Computed values

r²SCAN gives a neutral missing palladium atom (site 4 of 5) in chromium palladium telluride (CrPd14Te) (P4/mmm, tetragonal) (32-atom cell) an average displacement of first-nearest-neighbor atoms away from the defect site of -0.054 Å and a maximum host-atom displacement of 0.096 Å. r²SCAN gives Hf4SbAs (Cmcm, orthorhombic) a volumetric mass density of 12.33 g/cm^3, a nearest-neighbor distance averaged over all atoms of 2.819 Å, a lattice parameter along the a axis of 5.670 Å, a lattice parameter b of 15.21 Å, a unit-cell parameter c of 5.687 Å and an avg. distance from As to its 9 NNs of 2.885 Å. r²SCAN+D4 predicts that a sheet of Ga2SeS has an electron affinity of 3.59 eV. r²SCAN+D3(BJ)-ATM+SOC predicts that a neutral H interstitial in In5AsSb4 (Cm) (30-atom cell, from the pure elements) (remark: doubtful: it includes the strain energy of another functional's geometry) has a defect formation energy of 1.07 eV. MACE-MPA-0 (machine-learned potential) predicts that hafnium titanium selenide (HfTiSe4) (Imma, orthorhombic) has a formation enthalpy of -1.20 eV/atom. HSE06 gives antimony at the phosphorus position in wurtzite InP (P63mc, hexagonal) (1 in 18) (remark: doubtful: it includes the strain energy of another functional's geometry) a ΔE_sub of 0.59 eV. TM gives the (010) surface of barium zinc oxide (BaZnO2) (Pna21, orthorhombic) (11.0 Å film) a calculated band gap of 2.00 eV. PET-MAD-S 1.6 (machine-learned potential) predicts that the Ba-Sr-Mg compound Ba3Sr5Mg (Imm2, orthorhombic) has a Hill shear modulus of 6.73 GPa, a polycrystalline Young's modulus (Hill) of 17.25 GPa, a max. Γ phonon freq. (computed cell) of 112.1 cm-1, an enthalpy of mixing ΔH_mix from the I4/mmm end members Ba8Mg and Sr8Mg of 13.27 meV/atom, a Poisson's ratio from the Hill-averaged bulk and shear moduli of 0.282 and an isotropic aggregate V_P of 2.706 km/s. LDA gives tellurium at the selenium position (site 2 of 3) in lanthanum manganese gallium selenide (La3MnGaSe7) (P63, hexagonal) (1 in 28) (remark: not the ground state; doubtful: it includes the strain energy of another functional's geometry) a ΔE_sub of 0.76 eV. r²SCAN gives gallium at the zinc position in Cu-Zn-Al compound Cu2ZnAl2 (P2/c, monoclinic) (1 in 6) a ΔE_sub of -0.06 eV. HSE06 predicts that the (11-20) surface of GaHf4GeC2 (P-6m2, hexagonal) (6.5 Å film) (remark: doubtful: it includes the strain energy of another functional's geometry) has a surface formation energy of 2.38 J m-2. r²SCAN gives the (110) surface of sodium nickel oxide (NaNiO2) (P21/c, monoclinic) (11.7 Å film) an electron affinity of 3.99 eV. PBEsol+D3(BJ) gives Ge substituting for Ga in BaSbGaS4 (P21/m) (1 in 4) a calculated largest eigenvalue gap in the neighborhood of the Fermi level of 1.409 eV and a calculated E_gap (HOMO-LUMO) of 0.000 eV. r²SCAN+D3(BJ) predicts that the (110) surface of vanadium molybdenum silicide (V2MoSi) (Ama2, orthorhombic) (9.6 Å film) (remark: doubtful: it includes the strain energy of another functional's geometry) has a surface formation energy of 3.41 J m-2. r²SCAN predicts that Cs5AgBr4 (I4/mmm) has an atomic volume of 49.9 Å³/atom. HSE06 predicts that thallium zirconium bromide (Tl2ZrBr6) (R-3, rhombohedral) has a calculated band gap of 3.58 eV.